{"formula": "PtSeS", "sg": "P2/m", "xc": "rVV10", "enthalpy of formation [eV/atom]": -0.40}
{"formula": "rubidium oxide (Rb2O)", "sg": "P4_2/mnm, #136", "lab value": "Rb2O (Fm-3m): formation enthalpy -78.9 kcal/mol, or -1.14 eV/atom (marked doubtful in source)", "xc": "r²SCAN", "enthalpy of formation [eV/atom]": -1.03}
{"formula": "ordered Mg0.4Cd0.6Se", "sg": "R-3m, #166", "case": "in the Mg2Cd3S5 lattice", "xc": "r²SCAN", "mean nearest-neighbour distance [angstrom]": 2.663, "average distance from the Se site to its 6 nearest neighbors [angstrom]": 2.682}
{"formula": "Ni1 Pd7", "sg": "Fm-3m, #225", "xc": "MACE-MPA-0 (machine-learned potential)", "remark": "without LO-TO splitting", "highest optical phonon frequency at Γ [cm^-1]": 227}